DFT results

a-InGaZnO4 (cooling rate 3 K/ps), O atom (bonded to 1 In and 2 Ga at 1.84 to 2.15 Å), defect-free, quenched sample 5 by HSE06 on r2SCAN geometries (remark: such values missed their lab check; a learned potential made the glass) → ¹⁷O quadrupolar coupling constant C_Q 2.12 MHz
amorphous mixed oxide of indium, gallium and zinc in the atomic proportions 5:1:6, O atom (bonded to 2 In and 1 Zn; to 3 In and 1 Zn without the defect; 3.11 Å from the defect) at interstitial H (charge +1; as a hydroxyl; nearest metals Zn at 2.5 Å, Zn at 2.6 Å, In at 2.7 Å, In at 3.0 Å and Zn at 3.3 Å) by LAK on r2SCAN geometries (remark: such values missed their lab check; a learned potential made the glass) → ¹⁷O quadrupolar coupling constant C_Q 4.07 MHz
amorphous In2O3, O atom (bonded to 4 In; 2.53 Å from the defect) at an O vacancy holding one H (charge -1; as H on metal; the missing O was bonded to 3 In; nearest metals In at 1.4 Å, In at 1.9 Å, In at 2.3 Å, In at 3.1 Å and In at 3.8 Å) by LAK on r2SCAN geometries (remark: such values missed their lab check; a learned potential made the glass; metals trap two of the electrons, and in HSE06 such forms are almost never as stable as charge +1) → ¹⁷O quadrupolar coupling constant C_Q -0.81 MHz
amorphous In-Ga-Zn oxide (In:Ga:Zn = 1:1:4), O atom (neighbours Zn at 1.92 Å (which has 4 O), Zn at 1.95 Å (4 O), In at 2.15 Å (6 O); 2.3 Å from the defect) at an O vacancy (charge +2; the missing O was bonded to 2 In, 1 Ga and 1 Zn; nearest metals In at 1.9 Å, Zn at 2.0 Å, Ga at 2.4 Å, In at 2.6 Å and Zn at 3.2 Å) by LAK on r2SCAN geometries (remark: such values missed their lab check; a learned potential made the glass) → ¹⁷O quadrupolar coupling constant C_Q 4.90 MHz, quadrupolar asymmetry 0.84
amorphous mixed oxide of indium, gallium and zinc in the atomic proportions 3:1:2, O atom (bonded to 4 In; 2.51 Å from the defect) at an O vacancy holding one H (charge +1; as H on metal; the missing O was bonded to 4 In; nearest metals In at 2.0 Å, In at 2.3 Å, In at 2.4 Å, In at 2.4 Å and In at 3.4 Å) by HSE06 on r2SCAN geometries (remark: such values missed their lab check; a learned potential made the glass; the structure isn't a minimum in HSE06; includes a lasting rearrangement of the glass) → ¹⁷O quadrupolar coupling constant C_Q 2.55 MHz
amorphous oxide of In and Zn in the atomic ratio 2:1, O atom (bonded to 4 In; 3.38 Å from the defect) at interstitial H (charge +1; as a hydroxyl; nearest metals In at 2.4 Å, In at 2.7 Å, In at 2.8 Å, In at 2.9 Å and In at 3.3 Å) by HSE06 on r2SCAN geometries (remark: such values missed their lab check; a learned potential made the glass; the sign means little, as η is near 1) → ¹⁷O quadrupolar coupling constant C_Q -3.10 MHz
amorphous mixed oxide of indium, gallium and zinc in the atomic proportions 5:1:3, O atom (bonded to 3 In and 1 Zn; 2.64 Å from the defect) (the lower in coupling of 2 such) at an O vacancy holding one H (charge +1; as H on metal; the missing O was bonded to 3 In and 1 Ga; nearest metals Ga at 1.8 Å, In at 2.2 Å, In at 2.3 Å, In at 2.3 Å and In at 3.4 Å) by HSE06 on r2SCAN geometries (remark: such values missed their lab check; a learned potential made the glass) → ¹⁷O quadrupolar coupling constant C_Q -3.10 MHz
amorphous oxide of In and Zn in the atomic ratio 1:1, O atom (bonded to 3 In and 1 Zn at 1.91 to 2.20 Å), defect-free, quenched sample 3 by r²SCAN (remark: such values missed their lab check; a learned potential made the glass) → ¹⁷O quadrupolar coupling constant C_Q -1.45 MHz, quadrupolar asymmetry 0.75
amorphous-phase Ga2O3, O atom (bonded to 3 Ga; 2.61 Å from the defect) at an O vacancy holding one H (charge -1; as H on metal; the missing O was bonded to 3 Ga; nearest metals Ga at 1.1 Å, Ga at 1.6 Å, Ga at 2.5 Å, Ga at 3.1 Å and Ga at 3.4 Å) by r²SCAN (remark: such values missed their lab check; a learned potential made the glass; metals trap two of the electrons, and in HSE06 such forms are almost never as stable as charge +1) → ¹⁷O quadrupolar coupling constant C_Q 5.53 MHz, quadrupolar asymmetry 0.60
amorphous mixed oxide of indium, gallium and zinc in the atomic proportions 2:1:2, O atom (bonded to 1 Ga and 3 Zn at 1.91 to 2.16 Å), defect-free, quenched sample 2 by HSE06 on r2SCAN geometries (remark: such values missed their lab check; a learned potential made the glass) → ¹⁷O quadrupolar coupling constant C_Q -2.05 MHz
amorphous mixed oxide of indium, gallium and zinc in the atomic proportions 4:1:1, O atom (bonded to 4 In at 2.16 to 2.19 Å), defect-free, quenched sample 1 by r²SCAN (remark: such values missed their lab check; a learned potential made the glass) → ¹⁷O quadrupolar coupling constant C_Q -0.78 MHz, quadrupolar asymmetry 0.61
amorphous In-Ga-Zn oxide (In:Ga:Zn = 4:2:3), O atom (bonded to 2 In and 1 Ga; 3.27 Å from the defect) at interstitial H (charge -1; as a hydroxyl; nearest metals Zn at 2.4 Å, Zn at 2.6 Å, Ga at 2.7 Å, In at 2.8 Å and In at 2.8 Å) by r²SCAN (remark: such values missed their lab check; a learned potential made the glass; metals trap two of the electrons, and in HSE06 such forms are almost never as stable as charge +1) → ¹⁷O quadrupolar coupling constant C_Q 5.03 MHz, quadrupolar asymmetry 0.30
amorphous mixed oxide of indium, gallium and zinc in the atomic proportions 1:4:1, O atom (bonded to 1 In and 2 Ga; 3.91 Å from the defect) at interstitial H (charge +1; as a hydroxyl; nearest metals Ga at 2.5 Å, Zn at 2.5 Å, In at 3.0 Å, Ga at 3.4 Å and In at 3.4 Å) by r²SCAN (remark: such values missed their lab check; a learned potential made the glass) → ¹⁷O quadrupolar coupling constant C_Q 6.04 MHz, quadrupolar asymmetry 0.40
amorphous oxide of In and Zn in the atomic ratio 1:3, O atom (bonded to 1 In and 4 Zn; 2.92 Å from the defect) at an O vacancy holding one H (charge +1; as H on metal; the missing O was bonded to 2 In and 2 Zn; nearest metals Zn at 1.8 Å, In at 2.2 Å, In at 2.4 Å, Zn at 2.6 Å and Zn at 3.0 Å) by HSE06 on r2SCAN geometries (remark: such values missed their lab check; a learned potential made the glass) → ¹⁷O quadrupolar coupling constant C_Q 2.34 MHz
amorphous oxide of Ga and Zn in the atomic ratio 5:1, O atom (bonded to 3 Ga; 2.51 Å from the defect) at interstitial H (charge -1; as a hydroxyl; nearest metals Zn at 2.4 Å, Ga at 2.4 Å, Ga at 2.9 Å, Ga at 3.1 Å and Ga at 3.6 Å) by LAK on r2SCAN geometries (remark: such values missed their lab check; a learned potential made the glass; metals trap two of the electrons, and in HSE06 such forms are almost never as stable as charge +1; includes a lasting rearrangement of the glass) → ¹⁷O quadrupolar coupling constant C_Q 5.03 MHz
amorphous oxide of Ga and Zn in the atomic ratio 1:1, O atom (bonded to 3 Ga; 2.38 Å from the defect) (the lower in coupling of 2 such) at interstitial H (charge -1; as a hydroxyl; nearest metals Ga at 2.4 Å, Zn at 2.4 Å, Ga at 2.7 Å, Ga at 2.8 Å and Ga at 2.8 Å) by r²SCAN (remark: such values missed their lab check; a learned potential made the glass; metals trap two of the electrons, and in HSE06 such forms are almost never as stable as charge +1; includes a lasting rearrangement of the glass) → ¹⁷O quadrupolar coupling constant C_Q 4.74 MHz, quadrupolar asymmetry 0.47
amorphous mixed oxide of indium, gallium and zinc in the atomic proportions 2:1:1, O atom (bonded to 2 In and 1 Ga; to 3 In and 1 Ga without the defect; 2.23 Å from the defect) at an O vacancy (charge +2; the missing O was bonded to 4 In; nearest metals In at 2.1 Å, In at 2.2 Å, In at 2.6 Å, In at 2.9 Å and In at 3.5 Å) by HSE06 on r2SCAN geometries (remark: such values missed their lab check; a learned potential made the glass) → ¹⁷O quadrupolar coupling constant C_Q 5.58 MHz
amorphous Ga-Zn oxide (Ga:Zn = 2:1), O atom (bonded to 3 Ga; 3.48 Å from the defect) at an O vacancy holding one H (charge +1; as H on metal; the missing O was bonded to 2 Ga and 1 Zn; nearest metals Ga at 1.8 Å, Zn at 2.2 Å, Ga at 2.8 Å, Ga at 3.1 Å and Ga at 3.3 Å) by HSE06 on r2SCAN geometries (remark: such values missed their lab check; a learned potential made the glass) → ¹⁷O quadrupolar coupling constant C_Q 5.54 MHz
amorphous mixed oxide of indium, gallium and zinc in the atomic proportions 10:1:1, O atom (bonded to 4 In at 2.13 to 2.38 Å), defect-free, quenched sample 2 by r2SCAN with semicore states (remark: such values missed their lab check; a learned potential made the glass) → ¹⁷O quadrupolar coupling constant C_Q -2.60 MHz
amorphous mixed oxide of indium, gallium and zinc in the atomic proportions 1:2:1, O atom (bonded to 1 In and 2 Ga at 1.85 to 2.14 Å), defect-free, quenched sample 2 by r2SCAN with semicore states (remark: such values missed their lab check; a learned potential made the glass) → ¹⁷O quadrupolar coupling constant C_Q 5.37 MHz
amorphous mixed oxide of indium, gallium and zinc in the atomic proportions 1:3:2, O atom (bonded to 1 In, 2 Ga and 1 Zn; 3.54 Å from the defect) at interstitial H (charge -1; as a hydroxyl; nearest metals Ga at 2.4 Å, Ga at 2.4 Å, In at 2.6 Å, In at 2.6 Å and Ga at 3.0 Å) by HSE06 on r2SCAN geometries (remark: such values missed their lab check; a learned potential made the glass; it may ionize in a larger cell; metals trap two of the electrons, and in HSE06 such forms are almost never as stable as charge +1; the sign means little, as η is near 1) → ¹⁷O quadrupolar coupling constant C_Q 3.34 MHz
amorphous mixed oxide of indium, gallium and zinc in the atomic proportions 1:3:6, O atom (bonded to 1 In, 1 Ga and 2 Zn; 3.43 Å from the defect) at interstitial H (charge -1; as a hydroxyl; nearest metals Zn at 2.4 Å, Zn at 2.4 Å, Zn at 2.6 Å, Zn at 2.7 Å and In at 2.7 Å) by HSE06 on r2SCAN geometries (remark: such values missed their lab check; a learned potential made the glass; it may ionize in a larger cell; metals trap two of the electrons, and in HSE06 such forms are almost never as stable as charge +1) → ¹⁷O quadrupolar coupling constant C_Q -2.14 MHz
amorphous In-Ga oxide (In:Ga = 1:1), O atom (bonded to 3 Ga at 1.86 to 1.97 Å), defect-free, quenched sample 2 by HSE06 on r2SCAN geometries (remark: such values missed their lab check; a learned potential made the glass) → ¹⁷O quadrupolar coupling constant C_Q 5.09 MHz
amorphous oxide of In and Ga in the atomic ratio 3:1, O atom (bonded to 4 In; 3.56 Å from the defect) at an O vacancy (charge +2; the missing O was bonded to 3 In; nearest metals In at 2.3 Å, In at 2.4 Å, In at 2.5 Å, In at 2.8 Å and Ga at 3.7 Å) by HSE06 on r2SCAN geometries (remark: such values missed their lab check; a learned potential made the glass) → ¹⁷O quadrupolar coupling constant C_Q 2.76 MHz
amorphous oxide of In and Ga in the atomic ratio 1:5, O atom (bonded to 2 In and 1 Ga at 1.88 to 2.20 Å), defect-free, quenched sample 2 by HSE06 on r2SCAN geometries (remark: such values missed their lab check; a learned potential made the glass) → ¹⁷O quadrupolar coupling constant C_Q 5.68 MHz
amorphous mixed oxide of indium, gallium and zinc in the atomic proportions 3:1:1, O atom (bonded to 1 In, 1 Ga and 2 Zn at 1.84 to 2.15 Å), defect-free, quenched sample 2 by r2SCAN with semicore states (remark: such values missed their lab check; a learned potential made the glass; the sign means little, as η is near 1) → ¹⁷O quadrupolar coupling constant C_Q -2.56 MHz